r2SCAN+rVV10 gives F/H-terminated GaN(10-10) (F on every top Ga, H on every top N) with 8.1 HF nm⁻² adsorbed (surface area of 0.99 nm² per cell) (remark: a rebuilt layer, which a real surface needn't reach) a mean Bader charge before the modification (surface N bonded to 1 H of the added atoms) of -1.61 e, a mean Bader charge after the modification (surface N bonded to 1 H of the added atoms) of -1.46 e, a mean length of the intact back bonds to Ga before the modification (surface N bonded to 1 H of the added atoms) of 1.936 Å and a mean length of the intact back bonds to Ga after the modification (surface N bonded to 1 H of the added atoms) of 1.951 Å.

r2SCAN+rVV10 predicts that the reaction Cl* → Cl(g) (desorption of a radical) at a surface C atom on (110) surface of diamond covered with hydrogen except at the reaction site (H on an adjacent C, 1.07 nm² surface cell) (remark: not checked against measurements) has a desorption energy of 3.12 eV.

LC-ωPBE gives a Si dangling bond (backed by two Si and one Ge, a model of the Pb1 centre) near the interface of SiO2/Si0.5Ge0.5(001) strained to Si (1.0 Å into the Si0.5Ge0.5 from interface 1, total charge 0, reaction: Si• + H2O → Si-OH + H) (remark: one path at one site in one model; the bonds that change differ from those named; the released atom ends up bonded, not free; an end point may not be fully relaxed; the products have a lower arrangement; the end differs between HSE06 and r2SCAN; not checked against measurements) a reverse barrier of 1.35 eV and a reaction energy (final less initial state) of 0.48 eV.

DD-PBE0 on HSE06 geometries predicts that Ga on Al's site next to La on Al's site in alpha-Al2O3 (R-3c) (charge +1, spin 1/2, about C1 symmetry, nucleus: Ga with 5 O at 1.82 to 2.12 Å, part of the defect, 2.36 Å from the atom with the most spin) has a quadrupole coupling eQVzz/h of ⁶⁹Ga of 28.0 MHz and a net spin on the atom (in its Voronoi cell) of -0.007 electrons.